{"compound": "AgMg2InTe4", "space_group": "I-42m", "system": "phosphorus substitutional on tellurium (P_Te)", "method": "r2SCAN+rVV10, against HSE06's band edges", "acceptor level position above Ev [eV]": 0.56, "deepest defect level measured from the nearest band edge [eV]": 0.56, "photon energy ħω_max at the maximum of the defect emission band [eV]": 1.27, "classical energy barrier to non-radiative capture at the defect [eV]": 1.76}
{"compound": "MnCo2Ga8", "space_group": "I4/mmm", "method": "DFT (r2SCAN)", "mean atomic volume [Å^3/atom]": 16.0}
{"compound": "Ba3Ge2Se7", "space_group": "P21/c", "method": "r2SCAN+rVV10", "shear modulus of elasticity [GPa]": 15, "modulus of elasticity [GPa]": 39}
{"compound": "Mn3GaC", "space_group": "Pm-3m", "method": "DFT (r2SCAN)", "minimum site-exchange energy of two unlike atoms [eV]": 1.81}
{"compound": "Cu8ScIn7Se8S8", "space_group": "C2", "method": "r2SCANh", "net spin moment [μB per atom]": 0.00}
{"compound": "HfZrN", "space_group": "Pmn2_1", "system": "neutral nitrogen vacancy (V_N), N-rich", "method": "DFT (r2SCAN)", "defect formation energy [eV]": 4.15}
{"compound": "SrNi3", "space_group": "R-3m", "method": "DFT (r2SCAN)", "incompressibility [GPa]": 97}
{"compound": "Nb6InBi", "space_group": "Pm-3", "system": "(221) facet", "method": "DFT (r2SCAN)", "work function φ [eV]": 3.84}
{"compound": "Ag2S", "space_group": "P21/c", "method": "DFT (LDA)", "shear modulus of elasticity [GPa]": 11, "modulus of elasticity [GPa]": 30}
{"compound": "delafossite copper aluminum dioxide", "space_group": "R-3m", "method": "a fit to the RPA's screening (on r2SCAN's bands)", "range-separation parameter μ [Å⁻¹]": 1.40}
{"compound": "SnGe7Te8", "space_group": "R3m", "system": "Sb on Te's site", "method": "the study of a defect (r2SCAN+rVV10, against HSE06's band edges)", "ΔHf of the defect at EF = E_VBM + Eg/2 in its most favorable growth limit [eV]": 0.26}
{"compound": "Sc4SeS2", "space_group": "Cmcm", "system": "(131) facet", "method": "r2SCAN+rVV10", "E_surf [J/m^2]": 1.08}
{"compound": "La2Pt4B", "space_group": "P2_1/m", "method": "DFT (PBEsol)", "incompressibility [GPa]": 126}
{"compound": "Lu2Ni2Al", "space_group": "Immm", "system": "(112) facet, no spin", "method": "DFT (LDA)", "E_surf [J/m^2]": 1.61}
{"compound": "Nb6AuSb", "space_group": "Pm-3", "method": "DFT (r2SCAN)", "mean E_vac for a set of vacancies [eV]": 1.84}
{"compound": "Sr2OF2", "space_group": "P4_2/mcm", "method": "r2SCAN+rVV10", "incompressibility [GPa]": 40}